DFT results

| Crystal | Symmetry | System | Theory | Remark | Result |
|---|---|---|---|---|---|
| intermetallic NbRh2Pd | P4/mmm, No. 123 | - | LAK | - | ΔH_f -0.4 eV/atom |
| intermetallic Mg3MoW2Rh6 | Cmmm, No. 65 | - | DFT-r2SCAN | - | ΔH_f -0.3 eV/atom |
| HfZrNiS4 | Cm | +1% biaxial strain in the (001) plane | PET-OMat-S+D3(BJ) (machine-learned potential) | - | lowest zone-center optical phonon frequency (negative if imaginary) 96.10 1/cm |
| AsSeCl | P21/m, No. 11 | - | HSE06+D3(BJ) | - | bulk modulus B 26 GPa |
| lithium tin oxide Li2SnO3 | C2/c, No. 15 | - | DFT-r2SCAN | - | mean electronic dielectric constant ε_∞ 3.149; isotropically averaged refractive index n(λ → ∞) 1.775 |
| theta-TaN | P-6m2 | +1.5% biaxial strain in the (10-10) plane | PET-MAD-S 1.6 (machine-learned potential) | - | E_strain 9.680 meV atom⁻¹; average in-plane stress (tensile positive) 9.271 GPa |
| Mg2Zn4Se5Te | P3m1 | - | PET-OMat-S (machine-learned potential) | without LO-TO splitting | ω_max(Γ) 305 1/cm |
| CaClI | C2/m, No. 12 | +1.5% uniaxial strain along [001] | rVV10 | - | lowest zone-center optical phonon frequency (negative if imaginary) 40.58 1/cm |